Simulation summary

AuNbSe4 (P63/mmc) | r2SCAN+rVV10 | formation energy from the elements -0.39 eV per atom
Li1 Mn1 O4 Ru1 (P3₁21), element: Li | r2SCAN+U | average binding energy of lithium to the host lattice 3.80 eV | mean deinsertion voltage from the starting composition to the Li-free host 3.80 V | (V_filled − V_empty)/V_empty for Li insertion 2.3 % | decomposition energy after full lithium extraction (negative if stable) 178 meV per atom | largest strain induced by complete lithium deinsertion 1.0 %
Br1 Gd1 H1(0001) surface (R3̄m) | r2SCAN+rVV10 | surface energy σ 0.12 J/m²
Co6 Fe5 Si4 (P4̄m2) | r²SCAN | mass per unit volume 7.31 g/cm³ | decomposition energy (negative if stable) 53 meV per atom | cohesion energy 5.03 eV per atom | density of states at the Fermi level 0.21 per eV per atom
Fe1 H1 La1 Si1 (Pnma) | r²SCAN | modulus of rigidity 45 GPa | Young's modulus 113 GPa
Ga4 N5 Y1 (Pca2₁) | r²SCAN | mean atomic volume 12.3 Å3/atom
Pt2 Se6 Sn1 V1 (Pm) | r2SCAN+rVV10 (remark: the magnetic order is undecided) | highest magnetic moment on any atom 1.61 μ_B | μ_0M_s 0.07 T | unsigned degree of spin polarisation at E_F 54 % | lowest energy among non-FM spin configurations, referenced to FM 0.0 meV per magnetic atom
WAlCN (P63mc) | r²SCAN | K_0 324 GPa
In2 O3 Si1 (I4̄2m) | r²SCAN | formation energy from the elements -1.91 eV per atom
Ba2Ag2WTe5 (P1) | r²SCAN | mean atomic volume 31.8 Å3/atom
Rh1 W1(111) surface (Pmma) | r²SCAN | surface energy σ 2.95 J/m²
Fe9 Mn3 O16 (P2) | r2SCAN+U | net magnetic moment μ 0.68 μ_B/atom
Cu2 V1 Zn1 (P4/mmm) | r²SCAN | highest magnetic moment on any atom 1.55 μ_B | μ_0M_s 0.00 T | unsigned degree of spin polarisation at E_F 0.00 % | lowest energy among non-FM spin configurations, referenced to FM -144 meV per magnetic atom
Mg1 Mo2 O7 (P2₁/c) | HSE | calculated band gap E_g 5.05 eV
B2 Co1 Ni2 (C2/m) | r²SCAN | highest magnetic moment on any atom 0.64 μ_B | μ_0M_s 0.00 T | unsigned degree of spin polarisation at E_F 0.00 % | lowest energy among non-FM spin configurations, referenced to FM -9 meV per magnetic atom
Mg2SiO4 (Pbam), (101) surface | r²SCAN | surface energy σ 1.18 J/m²
BaScF (I4/mmm) | r²SCAN | mass per unit volume 3.63 g/cm³ | decomposition energy (negative if stable) 311 meV per atom | cohesion energy 4.10 eV per atom | density of states at the Fermi level 0.55 per eV per atom
B16 Li1 Ti1 Zr6 (P6/mmm) | r²SCAN | K_0 228 GPa
Co1 O3 Sc1 (Pnma) | r²SCAN | mean atomic volume 9.2 Å3/atom
Co2 In3 Pd11 S2 (I4/mmm) | a learned potential, on a structure that the potential relaxed and DFT didn't | volume of the MLFF-optimized structure without DFT optimization 14.87 Å3/atom | MLIP formation energy (MLIP-relaxed structure, no DFT relaxation) -0.432 eV per atom | ΔE_MLIP vs. competing phases (MLIP-relaxed, not DFT-relaxed) 56 meV per atom
MgAl3GeN5 (R3m) | r²SCAN | calculated E_g^dir 2.29 eV
Co4 In1 Zr1 (F4̄3m) | r²SCAN | mass per unit volume 8.75 g/cm³ | decomposition energy (negative if stable) 37 meV per atom | cohesion energy 4.66 eV per atom | density of states at the Fermi level 1.37 per eV per atom
Hf2 N4 Ti3(101̄3) surface (P3̄m1) | r²SCAN | surface energy σ 1.67 J/m²
Te1 V1 (P6₃/mmc) | r2SCAN+rVV10 | K_0 66 GPa
Al1 Ni3 Sn1 (P4/nmm) | r²SCAN | mass per unit volume 8.03 g/cm³ | decomposition energy (negative if stable) 93 meV per atom | cohesion energy 4.47 eV per atom | density of states at the Fermi level 0.64 per eV per atom
Ge1 Li2 Mn2 O5(100) surface (Pnma) | r²SCAN | surface energy σ 0.31 J/m²
Mo1 O4 Zr1 (I4₁/amd) | r2SCAN+DMFT on the frontier bands at 600 K, paramagnetic | frontier-band DMFT gap in the paramagnetic phase 2.8 eV | lasting local magnetic moment from dynamical mean-field theory for the frontier bands 2 μ_B
Al4 O5 (P1̄) | r²SCAN | formation energy from the elements -2.99 eV per atom
Co2 Fe3 Rh1 (P3̄m1), double counting: fixed, kelvin: 600 | r2SCAN+DMFT at 600 K with a fixed double counting, paramagnetic | band gap of the paramagnetic state from DMFT 0.0 eV | largest long-time local moment (z component, paramagnetic DMFT) 2.52 μ_B | largest instantaneous local magnetic moment along one axis from DMFT 2.76 μ_B
As4 Ca4 Ti1 (C2/c) | r²SCAN | net magnetic moment μ 0.00 μ_B/atom
B2 Bi1 Ca1 Ga1 O7 (Cmm2) | r²SCAN | modulus of rigidity 76 GPa | Young's modulus 195 GPa
Ca2 O7 Ru1 Sb1(121) surface (Imma) | r²SCAN (remark: may be polar) | surface energy σ 1.39 J/m²